Relaxed structures from a DFT study of an O vacancy near the interface of orthorhombic HfO2(100) on amorphous Al2O3

They can include metastable forms and reference structures, such as a clean host or a free molecule. Learned potentials proposed many of the starting structures, and made any amorphous part.

A reaction's end (Al54HHf50O180, charge +1), relaxed in HSE06:
285
Lattice="11.2608 0 0 0.0512 11.2991 0 0 0 24.4026" pbc="T T T"
O 6.189 1.585 0.1
O 7.087 3.955 0.06
O 3.608 8.151 0.105
O 7.464 8.693 0.119
O 4.494 10.728 0.09
O 1.386 3.403 0.171
O 4.676 4.476 0.235
O 8.586 6.107 0.157
O 10.042 10.057 0.363
O 8.937 2.186 0.476
O 11.087 6.468 0.525
O 1.821 10.961 0.519
Hf 6.402 11.054 0.936
Hf 4.133 6.368 1.05
Hf 1.904 1.66 1.125
Hf 8.83 4.25 1.135
Hf 11.057 8.338 1.208
Hf 1.066 5.07 1.413
Hf 9.839 0.627 1.54
Hf 5.523 3.026 1.457
Hf 7.52 7.202 1.495
Hf 3.245 9.694 1.456
O 3.767 1.802 1.821
O 8.149 10.906 1.966
O 10.6 4.031 2.074
O 1.539 8.557 2.066
O 5.905 6.165 2.226
O 9.429 7.907 2.403
O 0.431 1.148 2.481
O 2.802 5.629 2.515
O 5.088 10.177 2.454
O 7.298 3.406 2.554
O 6.05 1.204 2.682
O 3.857 7.966 2.712
O 1.631 3.386 2.765
O 8.341 5.652 2.773
O 10.555 10.232 2.823
O 0.402 6.356 3.121
O 7.096 8.514 3.111
O 2.659 10.884 3.127
O 9.377 1.759 3.211
O 4.884 3.928 3.224
Hf 4.339 0.633 3.699
Hf 8.787 9.623 3.676
Hf 11.113 2.883 3.756
Hf 6.579 5.106 3.837
Hf 2.12 7.394 3.763
Hf 7.534 1.831 4.059
Hf 3.067 4.067 4.098
Hf 9.853 6.339 4.059
Hf 5.319 8.613 4.072
Hf 0.815 10.851 4.082
O 3.173 2.006 4.623
O 0.957 8.814 4.645
O 7.704 11.062 4.621
O 9.972 4.311 4.662
O 5.439 6.575 4.697
O 0.159 1.287 5.11
O 2.414 5.812 5.114
O 9.19 8.08 5.069
O 4.683 10.358 5.098
O 6.916 3.531 5.173
O 5.784 1.294 5.34
O 3.548 8.088 5.35
O 1.307 3.537 5.379
O 8.066 5.808 5.353
O 10.335 10.332 5.391
O 8.803 2.026 5.819
O 4.319 4.28 5.842
O 11.074 6.548 5.814
O 6.591 8.822 5.804
O 2.079 11.047 5.83
Hf 1.944 1.781 6.37
Hf 8.714 4.069 6.379
Hf 4.213 6.335 6.376
Hf 10.968 8.596 6.359
Hf 6.492 10.855 6.353
Hf 9.944 0.612 6.691
Hf 5.478 2.859 6.718
Hf 0.961 5.12 6.702
Hf 7.737 7.388 6.69
Hf 3.249 9.652 6.711
O 3.767 1.702 7.285
O 10.535 3.962 7.293
O 6.055 6.235 7.251
O 1.527 8.537 7.288
O 8.294 10.765 7.287
O 0.466 1.111 7.714
O 7.25 3.399 7.744
O 2.732 5.639 7.693
O 9.506 7.923 7.741
O 5.044 10.162 7.761
O 6.133 1.138 7.996
O 1.613 3.366 8.017
O 8.425 5.644 7.959
O 3.89 7.91 7.961
O 10.631 10.151 7.98
O 7.169 8.476 8.449
O 9.383 1.746 8.466
O 4.905 3.958 8.479
O 0.393 6.249 8.453
O 2.698 10.752 8.489
Hf 4.377 0.574 8.992
Hf 11.068 2.846 9.005
Hf 6.614 5.125 8.979
Hf 2.115 7.346 8.965
Hf 8.852 9.657 9.016
Hf 3.095 3.989 9.324
Hf 9.847 6.351 9.333
Hf 5.371 8.537 9.346
Hf 0.829 10.764 9.267
Hf 7.583 1.844 9.38
O 5.363 6.498 9.815
O 3.204 1.953 9.914
O 0.948 8.759 9.918
O 7.703 11.1 9.924
O 10.026 4.327 9.983
O 2.453 5.71 10.215
O 0.193 1.188 10.276
O 7.002 3.573 10.325
O 9.256 8.084 10.394
O 4.727 10.307 10.447
O 8.036 5.845 10.518
O 3.519 8.027 10.607
O 10.28 10.375 10.585
O 5.743 1.332 10.677
O 1.306 3.47 10.679
O 6.693 8.83 11.011
O 8.853 2.005 11.146
O 4.342 4.203 11.221
O 11.071 6.586 11.187
O 2.096 10.89 11.176
Hf 1.87 1.579 11.465
Hf 8.597 4.12 11.621
Hf 4.105 6.246 11.569
Hf 11.007 8.704 11.619
Hf 6.537 10.816 11.598
Hf 0.815 5.033 11.879
Hf 7.821 7.364 11.927
Hf 3.357 9.515 12.003
Hf 9.998 0.608 12.132
Hf 5.297 2.698 12.192
O 5.902 6.667 12.355
O 10.41 4.091 12.634
O 3.383 1.945 12.727
O 2.385 5.932 12.696
O 8.407 10.643 12.653
O 1.517 8.509 12.763
H 5.15 9.805 12.829
O 0.422 1.635 12.894
O 7.09 3.295 12.942
O 8.29 5.662 13.084
O 9.586 8.057 13.092
O 11.101 10.302 13.064
O 5.989 0.765 13.18
O 3.88 7.741 13.344
O 7.249 8.293 13.746
O 1.369 3.892 13.848
O 9.43 1.914 13.893
Al 10.948 2.956 13.923
Al 5.612 7.57 13.928
O 2.98 10.347 13.879
Al 2.147 7.146 14.011
Al 8.604 9.476 14.029
Al 2.854 2.868 14.144
O 4.405 3.715 14.134
Al 1.24 9.881 14.143
Al 7.925 2.664 14.338
O 0.328 6.383 14.454
Al 7.687 5.633 14.734
Al 10.119 7.327 14.694
Al 6.317 0.31 14.837
O 5.922 5.979 14.828
Al 4.447 5.067 15.213
Al 4.053 9.837 15.197
O 7.707 10.492 15.227
O 2.775 5.791 15.303
O 1.705 8.412 15.261
O 9.998 9.023 15.337
O 8.11 4.061 15.407
Al 0.981 4.958 15.372
O 5.206 8.473 15.447
O 6.943 1.788 15.452
O 2.24 2.129 15.512
O 10.794 3.841 15.569
O 0.805 10.932 15.588
O 8.861 6.581 15.69
O 4.986 11.236 15.803
Al 1.608 0.933 16.509
Al 10.955 9.949 16.526
Al 9.376 3.917 16.668
O 3.151 9.926 16.683
Al 8.149 10.251 16.921
O 4.402 4.826 16.961
Al 6.071 8.107 16.994
Al 2.158 8.573 16.985
Al 7.298 1.977 17.149
O 1.168 5.236 17.195
O 9.041 2.277 17.296
O 7.806 8.577 17.282
O 6.597 6.423 17.418
O 9.744 10.841 17.383
Al 2.913 5.632 17.5
Al 4.304 11.019 17.534
Al 8.511 6.844 17.64
O 7.221 0.284 17.705
O 2.793 0.764 17.832
O 0.415 1.338 17.759
O 3.114 7.35 17.753
O 0.662 9.132 17.766
O 6.414 3.2 17.865
Al 5.903 4.826 17.911
O 5.329 9.405 17.903
O 8.972 5.051 17.956
O 10.265 7.138 18.236
Al 10.014 1.123 18.295
Al 0.206 5.854 18.562
O 5.028 0.299 19.033
Al 1.618 1.124 19.157
O 3.093 5.349 19.309
Al 11.271 8.325 19.277
Al 6.868 0.13 19.431
O 1.211 7.015 19.434
Al 4.994 9.216 19.598
O 1.67 2.874 19.723
O 5.816 4.921 19.669
O 7.946 6.785 19.702
O 10.171 2.166 19.782
O 10.815 4.768 19.773
Al 3.05 7.241 19.759
O 3.211 9.194 19.822
O 8.811 0.228 19.869
Al 9.008 5.149 19.945
O 4.978 7.476 19.85
O 0.522 11.155 19.947
O 9.762 8.889 20.12
Al 3.049 3.886 20.244
O 4.435 2.833 20.335
O 8.076 3.723 20.303
Al 6.276 6.44 20.332
O 6.43 9.999 20.336
O 6.809 1.628 20.355
Al 0.096 3.243 20.415
O 2.723 0.572 20.498
Al 4.4 1.089 20.459
Al 6.249 3.373 20.485
Al 8.582 2.018 20.617
Al 10.222 10.56 20.642
Al 2.039 10.222 20.728
O 0.798 8.929 20.948
Al 8.858 7.683 21.135
O 9.275 5.99 21.562
O 3.011 7.171 21.779
O 2.518 4.299 21.93
O 4.973 0.306 21.957
O 7.702 8.694 22.033
O 0.23 2.78 22.115
O 6.38 6.241 22.067
Al 6.3 10.274 22.09
O 6.211 3.504 22.288
O 8.718 2.067 22.382
O 0.462 6.342 22.429
Al 0.27 8.096 22.39
O 2.755 10.083 22.403
O 10.244 10.564 22.387
O 5.265 8.876 22.518
Al 2.122 5.9 22.636
Al 3.568 8.54 22.787
Al 1.798 2.993 22.912
O 9.823 7.984 22.885
Al 3.625 0.148 23.112
Al 6.548 7.766 23.098
Al 10.016 6.001 23.287
O 2.734 1.616 23.401
Al 7.282 2.48 23.394
Al 10.157 2.482 23.401
Al 6.028 4.967 23.397
Al 8.805 9.568 23.387
O 7.404 10.856 23.37
O 10.001 4.229 23.773
O 0.814 8.921 23.811
Al 0.259 10.662 23.788
O 11.115 1.115 24.216
O 5.892 6.67 24.319
O 2.42 5.827 24.358

A reaction's end (Al54HHf50O180, charge +1), relaxed in HSE06:
285
Lattice="11.2608 0 0 0.0512 11.2991 0 0 0 24.4026" pbc="T T T"
O 6.183 1.587 0.102
O 7.081 3.956 0.073
O 3.611 8.153 0.108
O 7.476 8.677 0.107
O 4.487 10.733 0.089
O 1.385 3.399 0.172
O 4.671 4.475 0.231
O 8.585 6.102 0.162
O 10.04 10.054 0.368
O 8.915 2.184 0.466
O 11.083 6.462 0.528
O 1.803 10.96 0.531
Hf 6.392 11.06 0.932
Hf 4.129 6.369 1.045
Hf 1.896 1.655 1.127
Hf 8.824 4.253 1.138
Hf 11.05 8.332 1.206
Hf 1.064 5.068 1.413
Hf 9.83 0.629 1.541
Hf 5.517 3.032 1.457
Hf 7.515 7.204 1.492
Hf 3.235 9.699 1.452
O 3.758 1.807 1.825
O 8.138 10.907 1.963
O 10.593 4.032 2.073
O 1.527 8.565 2.067
O 5.894 6.173 2.223
O 9.419 7.915 2.407
O 0.42 1.159 2.487
O 2.794 5.64 2.518
O 5.075 10.19 2.458
O 7.288 3.417 2.562
O 6.042 1.213 2.682
O 3.845 7.977 2.714
O 1.62 3.396 2.769
O 8.33 5.66 2.777
O 10.537 10.249 2.832
O 0.389 6.366 3.121
O 7.08 8.521 3.109
O 2.647 10.893 3.129
O 9.363 1.769 3.208
O 4.872 3.937 3.224
Hf 4.324 0.65 3.695
Hf 8.768 9.636 3.672
Hf 11.098 2.896 3.756
Hf 6.564 5.122 3.837
Hf 2.104 7.41 3.761
Hf 7.521 1.848 4.06
Hf 3.054 4.083 4.097
Hf 9.838 6.358 4.059
Hf 5.302 8.632 4.07
Hf 0.801 10.866 4.086
O 3.157 2.022 4.624
O 0.938 8.828 4.645
O 7.688 11.077 4.621
O 9.952 4.327 4.662
O 5.421 6.592 4.695
O 0.143 1.305 5.116
O 2.397 5.831 5.116
O 9.171 8.1 5.072
O 4.668 10.378 5.105
O 6.9 3.551 5.178
O 5.768 1.315 5.333
O 1.289 3.558 5.377
O 8.049 5.83 5.358
O 3.531 8.11 5.351
O 10.325 10.352 5.401
O 8.785 2.045 5.821
O 4.3 4.303 5.841
O 11.055 6.57 5.814
O 6.569 8.841 5.809
O 2.062 11.066 5.837
Hf 6.474 10.878 6.349
Hf 1.926 1.802 6.37
Hf 8.695 4.09 6.377
Hf 4.195 6.36 6.373
Hf 10.949 8.616 6.36
Hf 9.93 0.632 6.696
Hf 5.458 2.881 6.712
Hf 0.946 5.143 6.699
Hf 7.714 7.412 6.692
Hf 3.237 9.675 6.716
O 6.034 6.255 7.248
O 3.752 1.719 7.279
O 10.513 3.993 7.293
O 1.508 8.567 7.289
O 8.277 10.78 7.279
O 0.451 1.135 7.723
O 2.714 5.668 7.693
O 9.482 7.948 7.743
O 7.227 3.429 7.754
O 5.032 10.19 7.78
O 6.12 1.163 7.977
O 1.589 3.397 8.009
O 8.399 5.67 7.967
O 3.878 7.94 7.962
O 10.606 10.178 7.997
O 9.359 1.779 8.465
O 4.882 3.983 8.475
O 0.369 6.28 8.451
O 7.144 8.5 8.465
O 2.684 10.762 8.503
Hf 4.365 0.604 8.992
Hf 11.045 2.882 8.997
Hf 6.578 5.164 8.981
Hf 2.101 7.378 8.96
Hf 8.82 9.688 9.016
Hf 3.07 4.019 9.321
Hf 9.821 6.386 9.323
Hf 0.814 10.78 9.276
Hf 7.544 1.894 9.362
Hf 5.34 8.584 9.369
O 5.329 6.54 9.812
O 3.154 1.97 9.878
O 0.907 8.761 9.915
O 7.694 11.141 9.907
O 10.005 4.37 9.982
O 2.407 5.743 10.207
O 0.148 1.218 10.279
O 6.957 3.62 10.347
O 9.224 8.119 10.403
O 8.001 5.898 10.525
O 4.702 10.36 10.498
O 5.705 1.388 10.63
O 3.487 8.079 10.616
O 10.302 10.387 10.617
O 1.278 3.49 10.672
O 6.652 8.867 11.043
O 8.815 2.077 11.125
O 4.284 4.238 11.197
O 11.022 6.613 11.204
O 2.038 10.898 11.192
Hf 1.869 1.595 11.451
Hf 8.572 4.193 11.629
Hf 4.053 6.281 11.552
Hf 10.988 8.689 11.61
Hf 6.523 10.907 11.618
Hf 0.783 5.045 11.875
Hf 7.775 7.418 11.926
Hf 9.979 0.708 12.032
Hf 3.379 9.572 12.055
Hf 5.319 2.769 12.177
O 5.856 6.627 12.362
O 10.384 4.104 12.635
O 8.413 10.72 12.585
O 3.396 1.942 12.686
O 2.332 5.969 12.683
O 1.423 8.563 12.81
O 0.416 1.625 12.876
O 7.094 3.422 12.956
O 6.109 0.962 13.122
O 8.299 5.75 13.103
O 9.535 8.118 13.133
O 3.823 7.758 13.335
O 10.874 10.316 13.256
H 6.606 9.194 13.643
O 9.422 1.919 13.834
O 1.366 3.875 13.816
O 7.102 8.323 13.751
Al 10.939 2.952 13.909
O 2.912 10.38 13.886
Al 2.099 7.145 14.031
Al 5.505 7.454 13.963
Al 9.19 9.8 13.969
Al 2.851 2.843 14.113
O 4.398 3.696 14.103
Al 1.208 9.861 14.212
Al 7.904 2.636 14.297
O 0.301 6.357 14.451
Al 6.419 0.203 14.708
Al 7.683 5.579 14.743
Al 10.088 7.307 14.709
O 5.913 5.895 14.828
Al 4.201 9.864 15.056
O 7.964 10.5 15.145
Al 4.428 5.007 15.229
O 2.77 5.76 15.281
O 1.69 8.383 15.293
O 7.003 1.696 15.409
O 8.138 4.016 15.392
Al 0.99 4.936 15.368
O 10.159 8.971 15.409
O 2.26 2.13 15.504
O 5.174 8.35 15.489
O 10.811 3.81 15.561
O 0.819 10.928 15.637
O 8.831 6.566 15.692
O 5.135 11.208 15.794
Al 1.649 0.927 16.511
O 3.246 9.923 16.561
Al 11.06 9.901 16.627
Al 9.391 3.872 16.665
Al 8.232 10.207 16.876
O 4.393 4.783 16.973
Al 6.079 8.065 17.008
Al 2.273 8.581 16.968
Al 7.324 1.909 17.1
O 1.184 5.208 17.196
O 9.07 2.23 17.285
O 7.817 8.553 17.263
O 6.618 6.38 17.423
O 9.811 10.778 17.442
Al 2.921 5.606 17.534
Al 4.37 10.985 17.481
Al 8.533 6.824 17.631
O 7.288 0.221 17.681
O 2.827 0.709 17.822
O 0.456 1.333 17.768
O 6.459 3.17 17.783
O 3.149 7.321 17.77
O 0.802 9.123 17.837
Al 5.92 4.779 17.895
O 9.03 5.033 17.946
O 5.341 9.367 17.914
O 10.299 7.148 18.213
Al 10.052 1.099 18.291
Al 0.204 5.833 18.551
O 5.078 0.307 18.981
Al 1.661 1.095 19.154
O 3.123 5.322 19.329
Al 0.066 8.296 19.297
Al 6.901 0.1 19.403
O 1.23 6.958 19.455
Al 5.016 9.176 19.603
O 1.697 2.843 19.736
O 5.851 4.876 19.654
O 7.974 6.759 19.693
O 10.188 2.14 19.779
O 10.833 4.745 19.778
Al 3.069 7.212 19.772
O 3.239 9.16 19.839
O 8.824 0.2 19.892
O 5.003 7.439 19.858
Al 9.03 5.123 19.951
O 0.552 11.143 19.966
O 9.805 8.861 20.128
O 6.825 1.606 20.336
O 4.461 2.812 20.343
O 8.098 3.699 20.305
Al 3.071 3.859 20.26
Al 6.303 6.4 20.318
O 6.434 9.989 20.331
Al 4.45 1.064 20.425
Al 0.115 3.216 20.408
O 2.773 0.54 20.482
Al 6.273 3.347 20.504
Al 8.597 1.988 20.613
Al 10.244 10.541 20.642
Al 2.067 10.203 20.728
O 0.835 8.903 20.958
Al 8.877 7.668 21.129
O 9.288 5.976 21.565
O 3.034 7.152 21.791
O 4.996 0.3 21.948
O 2.533 4.285 21.94
O 7.719 8.685 22.023
O 0.236 2.772 22.115
O 6.401 6.221 22.059
Al 6.316 10.267 22.083
O 6.233 3.488 22.299
O 8.728 2.05 22.38
O 0.471 6.334 22.437
Al 0.279 8.088 22.399
O 2.769 10.076 22.409
O 10.259 10.545 22.389
O 5.28 8.868 22.517
Al 2.13 5.888 22.637
Al 3.583 8.533 22.786
Al 1.802 2.984 22.915
O 9.832 7.97 22.895
Al 3.642 0.15 23.092
Al 6.561 7.751 23.084
Al 10.022 5.995 23.288
O 2.731 1.604 23.403
Al 7.308 2.47 23.416
Al 10.16 2.479 23.396
Al 6.032 4.958 23.395
Al 8.811 9.557 23.386
O 7.409 10.847 23.375
O 9.998 4.223 23.777
O 0.816 8.917 23.82
Al 0.258 10.658 23.794
O 11.106 1.115 24.222
O 5.889 6.664 24.308
O 2.417 5.825 24.362
